Calculated properties

Q: What does r2SCAN+rVV10 give for NbMnBa<sub>2</sub>O<sub>6</sub> (space group Fm-3m, cubic) (spins alternating (001) planes)?
A: The net spin moment is 0.0 Bohr magnetons per atom.

Q: What does DFT-PBEsol give for Ni<sub>6</sub>MnTiSc<sub>4</sub> (space group P-3m1, trigonal)?
A: The net spin moment is 0.3 Bohr magnetons per atom.

Q: What does HISS give for Ni<sub>3</sub>Pt<sub>2</sub>Fe<sub>3</sub>Mn<sub>2</sub> (space group P4/mmm, tetragonal) (remark: not the ground state)?
A: The net spin moment is 2.0 Bohr magnetons per atom.

Task: estimate the DFT-PBEsol result for BiMnCsCl<sub>6</sub> (space group P312, trigonal).
Answer: net spin moment 0.6 Bohr magnetons per atom